r2SCAN run on O-deficient site (V_O) with 2 H added, close to the monoclinic HfO2(001)/a-SiO2 interface, 2.0 Å into the a-SiO2 from interface 1 (remark: one site in one model; this method missed its lab check) finished: Si-H bond length (charge state +2) = 1.459 Å, harmonic Si-H stretch wavenumber (charge state +2) = 2334 cm-1, anharmonic Si-H stretch wavenumber (charge state +2) = 2264 cm-1, harmonic Si-D stretch wavenumber (charge state +2) = 1679 cm-1, anharmonic Si-D stretch wavenumber (charge state +2) = 1643 cm-1
r2SCAN run on P on Si's site with added H near the interface of SiO2 on Si0.75Ge0.25(001) strained to Si, 3.5 Å into the Si0.75Ge0.25 from interface 1 (remark: one site in one model; the passivant doesn't stay bonded at the defect; this method missed its lab check) finished: Si-H bond length (charge state 0) = 1.556 Å, harmonic Si-H stretch wavenumber (charge state 0) = 1730 cm-1, anharmonic Si-H stretch wavenumber (charge state 0) = 1632 cm-1, harmonic Si-D stretch wavenumber (charge state 0) = 1245 cm-1, anharmonic Si-D stretch wavenumber (charge state 0) = 1193 cm-1